## diamond cubic Si (space group Fd3̄m), osmium interstitial, charge +1, spin 1/2, about D2d symmetry, nucleus: Si with 4 Si at 2.35 Å, 5.95 Å from the atom with the most spin, mean of 4 alike
PBEsol on HSE06 geometries results
remark: sensitive to the k-mesh; the isotropic part lacks core polarization
isotropic ²⁹Si hyperfine coupling a: -8.29 MHz
axial ²⁹Si hyperfine coupling b (A∥ = a + 2b): -0.86 MHz

## beta-Si3N4 (space group P63/m), Mg on Si's site, charge -1, spin 1/2, about Cs symmetry, nucleus: Si with 4 N at 1.72 to 1.74 Å, 1.74 Å from the atom with the most spin, mean of 2 alike
DD-PBE0 on HSE06 geometries results
remark: the isotropic part lacks core polarization
isotropic ²⁹Si hyperfine coupling a: 28.5 MHz
axial ²⁹Si hyperfine coupling b (A∥ = a + 2b): 0.34 MHz

## 4H-SiC (space group P63mc), interstitial Ti, 4H polytype, charge +2, spin 1, about C3v symmetry, nucleus: Si with 4 C at 1.84 to 1.97 Å and 1 Ti at 2.52 Å, 2.52 Å from the atom with the most spin, mean of 3 alike
DFT-HSE06 results
remark: the isotropic part lacks core polarization
isotropic ²⁹Si hyperfine coupling a: 9.21 MHz
axial ²⁹Si hyperfine coupling b (A∥ = a + 2b): 0.28 MHz